First-principles data

At the transition-state theory on r2SCAN+rVV10 (no better than guessing on published processes) level, the initial uptake of (benzene)(1,3-cyclohexadiene)ruthenium after the inhibitor butanethiol (100 Pa; a full layer wherever it stays) on bare TiN(100) vs. amorphous SiO2 (4.1 OH nm⁻²) (P_prec = 10 Pa) (remark: this method missed its lab check on sticking probabilities; first steps on ideal surfaces, not a film's selectivity; one patch of a glass that a learned potential made; the limits are for a further step that takes 1 s or no time; the slab has a lower form; this approach missed its lab check on selectivity; uptake on SiO2 may be too low; uptake on TiN(100) may be too low) shows a lower bound on log10 of the TiN(100):SiO2 uptake-rate ratio at 150 °C of -65.9, a lower bound on log10 of the TiN(100):SiO2 uptake-rate ratio at 250 °C of -53.2, a lower bound on log10 of the TiN(100):SiO2 uptake-rate ratio at 350 °C of -44.6, an upper estimate of the log10 relative uptake rate, TiN (100) versus SiO2, at 150 °C of -63.2, an upper estimate of the log10 relative uptake rate, TiN (100) versus SiO2, at 250 °C of -48.4 and an upper estimate of the log10 relative uptake rate, TiN (100) versus SiO2, at 350 °C of -38.3.